Within r²SCAN+rVV10, RbAgSb2 (Cmcm, #63) (spin-paired calculation) is found to have a formation energy of -0.2 eV per atom.